DFT results

We ran HSE06@PBE on Li2Sr6SbAsO12 [R-3, No. 148] ((11-20) biaxial strain, ε = +1.6%) and found that its computed lowest direct band-gap energy E_dir is 5.023 eV.